DFT results

Q: What does HSE06 give for a (100)-oriented BaZnAlSi2 surface (I-4m2) (6.7 Å film) (remark: doubtful: it includes the strain energy of another functional's geometry)?
A: The surface energy is 0.7 J/m2.

Q: What does PBEsol give for Co3BSn (Pm-3m)?
A: The volume is 11 Å³/atom.

Task: estimate the HSE06 result for S replacing N (site 2 of 2) in cubic Zn3N2 (1 in 16) (remark: doubtful: it includes the strain energy of another functional's geometry).
Answer: substitution energy 0.0 eV

Q: What does r²SCAN give for La2Fe2CSi2 (C2/m)?
A: The elastic Debye temperature is 388.5 K.

Q: What does HSE06 give for Ni replacing Co in SrCo2Ga3 (Cmcm) (1 in 8) (remark: doubtful: it includes the strain energy of another functional's geometry)?
A: The substitution energy is -1.2 eV.

Task: estimate the r²SCAN result for a neutral Ga monovacancy in ScInGa2N4 (C2/m) (32-atom cell) (remark: doubtful: the moment doesn't fit the electron count, so bands are partly filled on this k-mesh).
Answer: net spin moment of the cell 2.841 μB and largest spin moment on one atom 0.363 μB

Task: estimate the SOGGA result for the (110) surface of Ba3Au4Cu2 (C2/m) (8.5 Å film).
Answer: density of states within about 0.2 eV of the Fermi level 0.398 states/eV per atom

Task: estimate the HSE06 result for Ir replacing Si in Ni3Si (Pm-3m) (1 in 8).
Answer: substitution energy 3.4 eV